Calculated properties

With VASP (PBEsol), we obtain for aluminum-doped 4H-SiC with a doping concentration of 10^20 cm⁻³, grown at 2200 °C and anion share 1 a log₁₀ of the valence-band hole concentration in cm⁻³ of 19.40, an acceptor transition level relative to the VBM of 0.160 eV, a log₁₀ solid solubility (cm⁻³) of 20.70 and a chemical-potential supersaturation of -0.695 eV.

With VASP (PBEsol), we obtain for CdTe:P ([P] = 10^17 cm⁻³, growth temperature 700 °C, anion share 0.1) a log₁₀ of the valence-band hole concentration in cm⁻³ of 16.96, an acceptor transition level relative to the VBM of 0.0498 eV, a decimal logarithm of the compensation charge density in cm⁻³ of 15.34 and a chemical-potential supersaturation of -0.565 eV.

With HSE06 defect energies with mass action, we obtain for MoS<sub>2</sub>:Nb ([Nb] = 10^20.3 cm⁻³, growth temperature 700 °C, anion share 0.7) a log₁₀ of the valence-band hole concentration in cm⁻³ of 19.54, a log₁₀ solid solubility (cm⁻³) of 20.38 and a chemical-potential supersaturation of -0.0844 eV.

Calculations on WS<sub>2</sub>:Nb ([Nb] = 10^20.5 cm⁻³, growth temperature 900 °C, anion share 0.8) with our DFT code (r2SCAN) yield a log₁₀ of the valence-band hole concentration in cm⁻³ of 20.50, a log₁₀ solid solubility (cm⁻³) of 20.74 and a chemical-potential supersaturation of -0.164 eV.

Calculations on BAs, doped with 10^18.76 cm⁻³ Be, grown at 900 °C with anion share 0.5 with HSE06 (33% exact exchange in cubic BN) defect energies in mass action yield a log₁₀ of the valence-band hole concentration in cm⁻³ of 18.76, a log₁₀ solid solubility (cm⁻³) of 19.02 and a chemical-potential supersaturation of -0.124 eV.

With VASP (PBEsol with hybrid band edges), we obtain for Si, doped with 10^16.7 cm⁻³ Ga, grown at 1100 °C a log₁₀ of the valence-band hole concentration in cm⁻³ of 16.68.

With VASP (PBEsol with hybrid band edges), we obtain for a crystal of InSe grown under hydrogen at 10^0 bar, anion share 1 and a temperature of 650 °C, with beryllium doping of 10^18.22 per cm³ a log₁₀ of the valence-band hole concentration in cm⁻³ of 14.07.

With HSE (33% exact exchange) defect energies in mass action, we obtain for zinc-doped GaSb with a dopant concentration of 10^19.51 cm⁻³, annealed at 400 °C after growth at 400 °C, an anion share of 0.65 and a hydrogen partial pressure of 10^−1 bar a log₁₀ of the valence-band hole concentration in cm⁻³ of 19.51, a decimal logarithm of the compensation charge density in cm⁻³ of 12.89, a log₁₀ solid solubility (cm⁻³) of 20.28 and a chemical-potential supersaturation of -0.320 eV.